DFT-PBEsol run on HfTaNb2C4 (Cmmm) (remark: without LO-TO splitting) finished: highest zone-center phonon frequency = 707 cm⁻¹
DFT-HSE06 run on Ge2Ir (Pnnm) (remark: without LO-TO splitting) finished: highest zone-center phonon frequency = 275 cm⁻¹
CAM-B3LYP run on CdCu2GeS2Se2 (Fmm2), -2.4% (001) biaxial strain (remark: without LO-TO splitting) finished: highest zone-center phonon frequency = 377 cm⁻¹
DFT-r2SCAN run on B2MoRe (Amm2), at the lattice parameters of ReCrB2 (remark: without LO-TO splitting) finished: highest zone-center phonon frequency = 822 cm⁻¹
DFT-PBEsol run on CMo2NRu2 (Pm) (remark: without LO-TO splitting) finished: highest zone-center phonon frequency = 609 cm⁻¹
DFT-PBEsol run on CsRbNaAlH6 (F-43m), +1% biaxial strain in the (001) plane (remark: without LO-TO splitting) finished: highest zone-center phonon frequency = 1433 cm⁻¹
PET-OMat-S (machine-learned potential) run on MoPt2Zr3 (P4/mmm) (remark: without LO-TO splitting) finished: highest zone-center phonon frequency = 213 cm⁻¹
N12 run on B4BiPSb2 (R3m) (remark: without LO-TO splitting) finished: highest zone-center phonon frequency = 732 cm⁻¹